Simulation summary

## Ba2Au4AlSn3 (#115)
DFT-r2SCAN results
ε″ (interband, 3 eV): 9.9
ε″ (interband, 5 eV): 6.2

## Sr2Pd9Al16 (#71)
DFT-r2SCAN results
average partial charge on strontium by Bader partitioning: 1.35 e
average partial charge on palladium by Bader partitioning: -2.92 e
average partial charge on aluminum by Bader partitioning: 1.48 e

## RbV2TeO8 (#147)
DFT-r2SCAN results
magnetization M: 0.00 μ_B/atom

## CaVSi4O11 (#33)
DFT-HSE06 results
calculated smallest valence-to-conduction band separation at the same k-point: 4.81 eV